Computed values

Q: What does BEEF-vdW on rev-vdW-DF2 geometries give for an ordered monolayer of the thiol C12H26S (R-SH → RS* + H*, R = dodecyl, H* on a surface anion) on bare α-Al2O3(0001) (3.41 molecules per nm², 2 per cell) (remark: this kind of calculation missed its lab check; such changes were mostly too negative)?
A: The change in work function after coating, taken as the vacuum-level step with band bending neglected is 1.09 eV.

Task: estimate the binary-encounter-Bethe (BEB) theory on Hartree-Fock orbitals with an ωB97M-V threshold result for gaseous NEtMe2 (name: ethyldimethylamine) (remark: not checked against measurements).
Answer: total electron-impact ionization cross section Q_ion(10 eV) 0.279 Å², total electron-impact ionization cross section Q_ion(12 eV) 0.611 Å², total electron-impact ionization cross section Q_ion(15 eV) 1.48 Å², total electron-impact ionization cross section Q_ion(20 eV) 4.24 Å², total electron-impact ionization cross section Q_ion(30 eV) 8.62 Å² and total electron-impact ionization cross section Q_ion(50 eV) 12.4 Å²

Task: estimate the optB86b-vdW on r2SCAN geometries result for Pt migration by the vacancy mechanism in Ti2N (space group P42/mnm) (on Ti's site, paired with a vacancy of Ti) (remark: the same calculation in r2SCAN missed its lab check).
Answer: extrinsic diffusion activation energy (fixed vacancy concentration) 1.55 eV

Q: What does PBE0-D3(BJ)//ωB97X-D3(BJ) give for the gas-phase dissociation TaF4(SMe) → TaF4 + SMe (remark: not checked against measurements)?
A: The bond strength (BDE, 0 K) is 3.23 eV.

Task: estimate the HSE06 result for O on N's site next to a vacancy of Al in wurtzite AlN (space group P63mc) (charge +1, spin 3/2, about Cs symmetry, nucleus: N with 3 Al at 1.88 to 1.90 Å, with the most spin, mean of 3 alike) (remark: a state with opposed spins is lower; the ground state is unsure).
Answer: ¹⁴N Fermi contact hyperfine constant 8.62 MHz, dipolar hyperfine coupling T of ¹⁴N (A∥ = A_iso + 2T) 12.6 MHz, ¹⁴N NQCC 5.74 MHz, electric field gradient asymmetry parameter 0.01, ∫(ρ↑ − ρ↓) dV over the atom's Voronoi cell 0.855 electrons and Ns↑ − Ns↓ in the atom's PAW sphere 0.020 electrons

Q: What does PBEsol give for an isolated [100] nanowire with a diameter of 0.45 nm, made of CoAl intermetallic (space group Pm-3m) (wire stoichiometry Al2Co2, 4 atoms in the 1D unit cell)?
A: The average relaxation-induced bond strain with respect to the ideal as-cut geometry is -2.8 % and the maximum wire width measured from nucleus to nucleus is 2.7 Å.

Task: estimate the PBE0-D3(BJ)//ωB97X-D3(BJ) result for the gas-phase dissociation Hf(MeCp)(NMe2)2 → Hf(NMe2)2 + MeCp (remark: not checked against measurements).
Answer: bond strength (BDE, 0 K) 4.18 eV

Q: What does binary-encounter-Bethe (BEB) theory on Hartree-Fock orbitals with an ωB97M-V threshold give for gaseous SiF2(NHMe) (name: difluoro(methylamido)silicon) (remark: not checked against measurements)?
A: The total electron-impact ionization cross section Q_ion(70 eV) is 8.84 Å², the total electron-impact ionization cross section Q_ion(100 eV) is 9.01 Å², the total electron-impact ionization cross section Q_ion(200 eV) is 7.65 Å², the total electron-impact ionization cross section Q_ion(500 eV) is 4.75 Å² and the total electron-impact ionization cross section Q_ion(1000 eV) is 2.95 Å².

Task: estimate the HSE06 on r2SCAN geometries result for an O atom (bonded to 3 Ga at 1.82 to 1.99 Å) in amorphous Ga2O3 (defect-free, quenched sample 2) (remark: such values missed their lab check; a learned potential made the glass).
Answer: electric quadrupole coupling constant C_Q of the O-17 nucleus 5.29 MHz

Task: estimate the r2SCAN on r2SCAN+rVV10 geometries result for an unsupported (001) nanosheet comprising 6 cationic layers of orthorhombic Pca21-Hf0.5Zr0.5O2 (polar axis c, Hf and Zr in alternate planes, 1×2 cell, with 2 × (OH⁻ added on the positive face and H⁺ added on the negative face), doped with 1 Si for Hf per 53 Å² cell, dopants in the middle layers) (remark: not checked against measurements; the doped film is only metastable).
Answer: Si dopant formation energy with α-cristobalite as the source and m-HfO2 as the sink 1.328 eV per Si

Task: estimate the r2SCAN+rVV10 result for the etch step (*N)2(*NH)SiH + HF(g) + H2O(g) → (*N)2(*NH)SiF + H2(g) + H2O(g) (HF replacing H, with H2O as the proton's relay) on β-Si3N4(0001) surface with 6.0 NH2 groups and 6.0 NH groups per nm² (1.50 nm² surface cell).
Answer: zero-point energy correction to the barrier relative to the adsorbed reactant -0.11 eV, zero-point correction to the barrier measured from the separated reactants 0.08 eV, ΔE_ZPE (coadsorption of both molecules, before reaction) 0.19 eV and zero-point vibrational energy (ZPVE) correction to the reaction energy, with reactants and products at infinite separation -0.14 eV

Task: estimate the r2SCAN on r2SCAN+rVV10 geometries result for the reaction Si-CH3 + HCl → Si-Cl + CH4 of one molecule with one Si-CH3 bond in organosilicate glass (SiCOH) with two methyl groups to three Si (modelled as Si27C18O45H54) (at one 1.84 Å bond picked as typical, with the attacked Si bonded to 3 O and 1 C, and the leaving C to 3 H and 1 Si at angles of 111°, 111° and 111° to the bond) (remark: not checked against measurements; the glass is a bond-switching model).
Answer: pre-reactive complex energy relative to the separated reactants (free molecule and empty glass) -0.02 eV

Q: What does r2SCAN+rVV10//rev-vdW-DF2 give for CH3CH2CO adsorbed on the Co (0001) facet (remark: the same calculation in rev-vdW-DF2 missed its lab check)?
A: The formation energy w.r.t. CH4(g) + H2O(g) + H2(g) is 2.62 eV.

Task: estimate the HISS result for Sn on Si's site in Si2N2O (space group Cmc21) (net spin 1 μB at charge -1 and 0 μB at charge -2) (remark: one charge is never the lowest (negative U); such values missed their lab check).
Answer: lattice relaxation energy in charge state -1, starting from the relaxed structure of charge state -2 2.32 eV and lattice relaxation energy in charge state -2, starting from the relaxed structure of charge state -1 2.04 eV

Task: estimate the r2SCAN+rVV10 result for the reaction Si-C + H2O → Si-OH + H-C of one molecule with one Si-C bond in silicon oxycarbide (amorphous, 9 at% C, 0 at% H, model formula Si42C10O64) (at one 1.87 Å bond picked as typical, with the attacked Si bonded to 2 O and 2 C, and the leaving C to 4 Si at angles of 101°, 105° and 127° to the bond, at the transition state) (remark: the glass is a bond-switching model).
Answer: QTAIM charge of the attacked Si center 3.02 e, net atomic charge of the leaving C from Bader analysis -2.53 e, Bader effective charge of the O atom originating from the molecule -1.37 e and q_Bader(transferred H) 0.37 e

Task: estimate the one-shot HSE06 on r2SCAN+rVV10 orbitals and geometries result for a substrate-free ZrO2 film 6 cation layers thick, cut parallel to the (110) plane of the tetragonal P42/nmc crystal (Miller indices referred to a 3.6 × 3.6 × 5.2 Å cell, clean surface) (remark: not checked against measurements).
Answer: bulk energy of the parent phase with respect to monoclinic P21/c bulk 96.6 meV per cation

Task: estimate the HSE06 on r2SCAN geometries result for an In atom (bonded to 6 O at 2.06 to 2.52 Å) in amorphous InGaZnO4 generated with a cooling rate of 270 K/ps (pristine structure from quench run 8) (remark: such values missed their lab check, which had only other elements; a learned potential made the glass).
Answer: C_Q(¹¹⁵In) 233 MHz

Task: estimate the PBEsol result for the Ag (6 5 0) surface (space group Fm-3m) (unreconstructed (110) vicinal) (remark: not checked against measurements).
Answer: workfunction 4.25 eV
In experiments on Ag (Fm-3m), the work function is 4.26 eV (flagged relatively uncertain, photoemission).

Task: estimate the rev-vdW-DF2 result for the elementary step SiBrCl2* + * → SiBrCl* + Cl* on C54-TiSi2(111) with Si termination (remark: this method missed its lab check).
Answer: Ea from the adsorbed reactant 0.20 eV

Q: What does ωB97X-D3(BJ) give for gaseous GaF3(C2H4) (name: (ethylene)trifluorogallium)?
A: The center–ligand internuclear distance R(Ga–F) is 1.753 Å, the center–ligand internuclear distance R(Ga–C) is 2.483 Å, the smallest C2H4-Ga-F angle is 96 degrees, the largest C2H4-Ga-F angle is 101 degrees, the minimum bond angle θ(F–Ga–F) is 117 ° and the max. bond angle F-Ga-F is 118 °.

Task: estimate the ωB97M-V//ωB97X-D3(BJ) result for the gas-phase dissociative electron attachment e⁻ + SiHFClBr → SiFClBr + H⁻ (remark: not checked against measurements).
Answer: thermochemical threshold at 0 K 3.21 eV

Task: estimate the LAK result for N_O in orthorhombic Hf0.5Zr0.5O2 between TiN(111) electrodes with 5.6 extra O per nm² (1.5 Å from the outermost electrode layer at interface 1, site with 2 Hf + 3 Ti nearest neighbours, areal density 6.3×10¹³ cm⁻²) (remark: one site in one model).
Answer: ΔN_Bader of the electrode due to the defect (positive for electrons gained) -0.41 and net Bader charge of the N atom -1.90 e

Q: What does PBEsol + Landauer transport give for interstitial C at the asymmetric 22° grain boundary (10 -9 -1 7)/(5 -11 6 7) in hcp Ru (site ranked 20 of 101 from the most stable by a learned potential, 0.84 solute atoms per nm²) (remark: the same calculation in r2SCAN missed its lab check on pure metals' clean boundaries)?
A: The segregation-induced change in GB specific resistance is 0.003 fΩ m², the Sharvin-corrected specific resistance is 0.670 fΩ m², the average reflection probability R for electrons incident from the (10 -9 -1 7) grain is 50.9 %, the average reflection probability R for electrons incident from the (5 -11 6 7) grain is 52.0 % and the areal Landauer conductance is 0.7675 ×10¹⁵ S/m².

Q: What does PBEsol give for the band of the Si-H stretch of SiH bonded to Ge and two Si (one mode per cell) at the reacting site after the step Si2H6(g) → Si2H5* + H* (at the two atoms of one dimer (bare Si and bare Ge)) on Si(001)-(2×1) slab with the remaining surface sites passivated by hydrogen (cell area 2.4 nm²) (remark: not checked against measurements; the product may have lower forms)?
A: The infrared intensity I⊥ (per cell, field perpendicular to the surface plane) is 9.2 km/mol.

Q: What does RPBE//r2SCAN+rVV10 give for the reaction SnH3* → SnH* + H2(g) (elimination from an adsorbed fragment; the group's H leaves with one of its own H atoms) at the two atoms of one dimer (Ge-SnH3 and Ge-H) on H/Ge(001)-(2×1), H-covered everywhere but the reaction site (2.56 nm² surface cell) (remark: not checked against measurements; the surface rearranged as it relaxed)?
A: The ΔE_rxn (separated products) is 0.31 eV, the energy of reaction to the adsorbed products (desorption not included) is 0.33 eV and the product desorption energy is -0.02 eV.

Q: What does rev-vdW-DF2 give for Si-precovered Mo(110) (14.3 Si per nm²) with adsorbed SiF2 (surface cell area 1.12 nm²)?
A: The shortest bond between an Si atom of the adsorbate and an Si atom of the surface is 2.34 Å and the longest intra-adsorbate F-Si bond length is 1.61 Å.

Q: What does PBEsol give for HfO2:Mg (Pca2₁, 3.12% cation-site substitution, 1.56% of O sites vacant for charge balance) ((111) film, +3% biaxial strain, Hf31MgO63 SQS cell, homogeneous polarization switching via Pbcm with O crossing the cation planes) (remark: not checked against measurements)?
A: The switching barrier Eb is 170.6 meV per formula unit, the energy of the switched state relative to the initial state, with the dopant sites unchanged is -4.2 meV per formula unit and the Ps = ΔP/2 along the c axis is 73.7 μC/cm².

Task: estimate the RPBE//r2SCAN+rVV10 result for the etch step (*O)2Si(OH)2 + HF(g) → (*O)SiF(OH)2 + *OH (HF breaking the Si-O back bond, with a neighbouring group of the surface as the proton's relay) on amorphous SiO2 surface with 4.1 OH nm⁻² (initial Si site coordination: 4 O at 1.60/1.63/1.64/1.64 Å, A_cell = 1.45 nm²) (remark: r2SCAN+rVV10 missed its lab check on barriers; one patch of a glass that a learned potential made; one site of one small amorphous model; the surface is metastable, as it has a lower form).
Answer: activation energy from the adsorbed state 2.00 eV, apparent activation barrier relative to the separated reactants 1.82 eV and Ea,rev 2.01 eV

Q: What does scalar-relativistic PBE0 give for a single gas-phase pair of neutral Ca and Ni atoms (lowest state found, E(AB) − E(A) − E(B)) (remark: not checked against measurements)?
A: The interaction energy at a separation of 0.5 Å is 1046.9 eV, the interaction energy at a separation of 0.6 Å is 544.9 eV, the interaction energy at a separation of 0.7 Å is 294.3 eV, the interaction energy at a separation of 0.8 Å is 168.5 eV, the interaction energy at a separation of 0.9 Å is 101.1 eV and the interaction energy at a separation of 1 Å is 61.79 eV.

Task: estimate the r2SCAN-D4//PBE0-D3(BJ) result for the gas-phase reaction CoCl2(PH3) → CoCl2 + PH3 (remark: this method missed its lab check).
Answer: DH_298 (bond dissociation enthalpy) 72.1 kJ mol⁻¹

Q: What does LDA on r2SCAN+rVV10 geometries give for wurtzite AlN with Y replacing Al at the 180° domain wall on (21-30) (inversion domain boundary (IDB*) stepping via migration of its kinks, kink spacing 2½ cells, -2% biaxial strain normal to the polar axis, q = 0, 81 Å² of wall per defect) (remark: not checked against measurements; a deeper place may be missing)?
A: The defect binding energy at the domain wall, where positive values favor binding is 0.066 eV.

Q: What does HISS give for self-trapped holes (a peroxide at charge +2) in amorphous In-Ga-Zn oxide (In:Ga:Zn = 2:1:1) (on atoms within a few Å of an O site at the top of the valence band, originally bonded to Zn at 1.90 Å, Ga at 1.97 Å, In at 2.05 Å, Fermi level at the conduction band minimum, against the perfect film) (remark: a learned potential made the glass; not checked against measurements, and a related check on crystals missed; one site in one model)?
A: The E^f (q = +2) is 3.95 eV.